First-principles data

We ran rev-vdW-DF2 on SiCl2 adsorbed on the Si-precovered (16.2 nm⁻²), Co/Si-terminated (100) surface of CoSi (1.17 nm² cell) (remark: the surface itself rearranges; the layer rearranges into a lower form than its reference; the layer is metastable) and found that its net Bader charge on the adsorbate is -0.10 e, its work function change on adsorption is 0.43 eV and its highest harmonic wavenumber of the adsorbate is 522 cm-1.

We ran r2SCAN+rVV10 on tetragonal (P42/nmc) ZrO2 with Ge on 3.12% of the cation sites and Ce on 3.12% of the cation sites (stress-free, one quasi-random Zr30GeCeO64 cell) (remark: not checked against measurements) and found that its shortest edge of the pseudocubic cell is 5.087 Å, its middle edge of the pseudocubic cell is 5.091 Å and its longest edge of the pseudocubic cell is 5.202 Å.

When gaseous Si(vinyl)2 (name: divinylsilicon) is calculated with binary-encounter-Bethe (BEB) theory on G0W0 levels//ωB97X-D3(BJ) (remark: not checked against measurements), the total electron-impact ionization cross section at 70 eV is 14.5 Å², the total electron-impact ionization cross section at 100 eV is 13.7 Å², the total electron-impact ionization cross section at 200 eV is 10.4 Å², the total electron-impact ionization cross section at 500 eV is 5.94 Å² and the total electron-impact ionization cross section at 1000 eV is 3.56 Å².

We ran r2SCAN+rVV10 on a single Ir adatom on Al(111) under 1.5% of biaxial tension (remark: not checked against measurements; the adatom is metastable, as it's lower once it enters or rearranges the surface; it's partly embedded in the top layer) and found that its hopping diffusion barrier in the easiest direction is 0.299 eV and its barrier for exchange with a surface atom is 0.019 eV.

We ran r2SCAN+rVV10 on the band of the O-H stretch of hydrogen-bonded OH bonded to Ga and In (one mode per cell) at the reacting site before the step O-AlCl2* + H2O → O-AlCl(OH)* + HCl (earlier: AlCl3 monomer binds at O-H and loses Cl as HCl) on amorphous InGaZnO4 slab bearing 6.9 OH per square nanometer of surface (1.2 nm² cell) (remark: such values missed their lab check in r2SCAN+rVV10; one small patch, and a learned potential made the glass) and found that its harmonic wavenumber is 3340 cm-1 and its harmonic wavenumber with D in place of H is 2436 cm-1.

When vacancy-mediated arsenic diffusion on the silicon sublattice in 3C-carborundum (path: the lowest for long-range travel, charge 0) is calculated with PBEsol (remark: a rival form or path lies close; not checked against measurements), the lowest principal value of the saddle's elastic dipole less the ground state's orientation average (positive if it expands the crystal) is -3.3 eV, the middle principal value of the saddle's elastic dipole less the ground state's orientation average (positive if it expands the crystal) is 15.6 eV and the highest principal value of the saddle's elastic dipole less the ground state's orientation average (positive if it expands the crystal) is 24.0 eV.

When the reaction Si-O + HBr → Si-Br + H-O of one molecule with one Si-O bond in a-SiOCN (11 at.% H, Si40O40N18C10H14 supercell) (at one 1.64 Å bond picked as typical, with the attacked Si bonded to 2 O and 2 C, and the leaving O to 2 Si at an angle of 120° to the bond) is calculated with PBE0-D3(BJ) on r2SCAN+rVV10 geometries (remark: the glass is a bond-switching model), the calculated gap of the cell at Γ (before the molecule comes) is 6.04 eV, the calculated gap of the cell at Γ (with the molecule beside it, before it reacts) is 5.99 eV and the calculated gap of the cell at Γ (in the product) is 6.22 eV.

When a silicon-on-hafnium substitution adjacent to a lithium interstitial defect in monoclinic hafnium dioxide (charge 0, spin 1/2, about C1 symmetry, nucleus: O with 1 Si at 1.67 Å and 2 Hf at 2.14 to 2.15 Å, 1.67 Å from the atom with the most spin) is calculated with DD-PBE0 on HSE06 geometries (remark: this charge is never the stable one), the isotropic ¹⁷O hyperfine coupling a is -27.9 MHz, the axial ¹⁷O hyperfine coupling b (A∥ = a + 2b) is -8.78 MHz, the quadrupole coupling eQVzz/h of ¹⁷O is 2.72 MHz and the net spin on the atom (in its Voronoi cell) is 0.049 electrons.

We ran RPBE//r2SCAN+rVV10 on the reaction NH3(g) → NH2* + H* (dissociative adsorption; NH2 goes to the Ga atom and H to the N atom) at two bonded surface atoms (bare Ga and bare N) on clean GaN(10-10) surface under −1.5% in-plane strain (1.28 nm² cell) (remark: not checked against measurements; a state may be no true minimum) and found that its reaction energy (from the separated reactants to the product) is -1.38 eV.

We ran HSE06 on a Si dangling bond (backed by two Si and one Ge, a centre of the Pb family) near the interface of SiO2 on Si0.5Ge0.5(001) strained to Si (0.9 Å into the Si0.5Ge0.5 from interface 1, total charge 0, reaction: Si• + HF → Si-F + H) (remark: one path at one site in one model; the released atom ends up bonded, not free; an end point may not be fully relaxed; more than one step, with one saddle converged; not checked against measurements) and found that its energy of the transition state relative to the neutral dangling bond alone and HF in the gas is 1.28 eV.

We ran PBEsol on one In adatom on Si(111):Cl (one Cl on each surface Si) (remark: the same calculation in r2SCAN+rVV10 missed its lab check on metal adatoms) and found that its adsorption energy from the free atom (negative if bound) is -1.775 eV.

We ran DD-PBE0 on HSE06 geometries on a chromium-on-aluminum substitution in alpha-aluminium oxide (charge -2, spin 5/2, about C3 symmetry, nucleus: O with 3 Al at 1.78 to 1.87 Å, 2.5 Å from the atom with the most spin, mean of 3 alike) and found that its isotropic ¹⁷O hyperfine coupling a is -8.77 MHz, its axial ¹⁷O hyperfine coupling b (A∥ = a + 2b) is -1.12 MHz, its quadrupole coupling eQVzz/h of ¹⁷O is 3.13 MHz and its net spin on the atom (in its Voronoi cell) is 0.046 electrons.

When one H2 molecule in amorphous GeSe2 (at one cell's bottleneck, in a ring of 10 Ge and 10 Se atoms, centred 2.5 Å from the nearest atom of the undisturbed glass, closest contact H to Se 2.54 Å, at the transition state) is calculated with r2SCAN+rVV10 (remark: a learned potential made the glass), the Bader charge of the molecule is -0.03 e, the bond length in the molecule is 0.749 Å, the largest displacement of an atom of the glass is 0.40 Å and the strain energy of the glass is 0.10 eV.

When the band of the Si-O stretch of OH bonded to Hf and Si (mixed with the bend of OH bonded to Si; motion of the slab's own bonds; one mode per cell) at the reacting site after the step O-HfCl3* + Me2NNH2 → O-HfCl2(NHNMe2)* + HCl (earlier: HfCl4 binds at O-H and loses Cl as HCl) on α-cristobalite SiO2(101) with 4.9 single silanols per nm² (1.6 nm² cell) is calculated with PBEsol (remark: not checked against measurements; the product may have lower forms), the infrared intensity (per cell, field normal to the surface) is 6.1 km/mol.

We ran HSE06 + one-dimensional multiphonon theory on a nickel-on-magnesium substitution in magnesia (MgO) (net spin 0 μB at charge +2 and 1 μB at charge +1) (remark: other routes probably dominate; depends on where the coupling is taken; such values missed their lab check badly, and real capture can be far faster) and found that its direct multiphonon capture cross-section at 300 K (hole capture at charge +1) is 2e-23 cm², its direct multiphonon capture cross-section at 150 K (hole capture at charge +1) is 1.7e-24 cm², its direct multiphonon capture cross-section at 450 K (hole capture at charge +1) is 8.2e-23 cm², its direct multiphonon capture coefficient at 300 K (hole capture at charge +1) is 1.6e-16 cm³/s and its activation energy of the capture cross-section near 300 K (hole capture at charge +1) is 0.09 eV.

We ran RPBE on Nb diffusion along the Σ5 (310)[001] symmetric tilt grain boundary in fcc Rh (remark: the same calculation in r2SCAN missed its lab check) and found that its segregation energy from its most stable site in bulk Rh (negative if bound) is -0.20 eV.